Calculations on Pd3S2 [C2/c] with r²SCAN yield a spectral width of the hyperbolic regime of 0.00 eV and a mean interband ε″ (800–2500 nm) of 34.
Calculations on Mg4AuGa [P4/mmm] with r²SCAN yield a spectral width of the hyperbolic regime of 0.00 eV and a mean interband ε″ (800–2500 nm) of 41.
Calculations on CaAu4Al3 [P4/mmm] with r²SCAN yield a spectral width of the hyperbolic regime of 0.00 eV and a mean interband ε″ (800–2500 nm) of 53.
Calculations on LaAu2 [I41/amd] with r²SCAN yield a spectral width of the hyperbolic regime of 0.00 eV and a mean interband ε″ (800–2500 nm) of 33.
Calculations on TiSe [P21/m] with r²SCAN+rVV10 yield a spectral width of the hyperbolic regime of 0.00 eV and a mean interband ε″ (800–2500 nm) of 22.
With r²SCAN+rVV10, we obtain for BaSrNi3 [P3m1] a spectral width of the hyperbolic regime of 0.00 eV and a mean interband ε″ (800–2500 nm) of 31.
With r²SCAN, we obtain for Ag5CuSe4 [Immm] a spectral width of the hyperbolic regime of 0.48 eV and a mean interband ε″ (800–2500 nm) of 7.3.
With r²SCAN, we obtain for La2NiZn3Ga4 [P-4m2] a spectral width of the hyperbolic regime of 0.00 eV and a mean interband ε″ (800–2500 nm) of 33.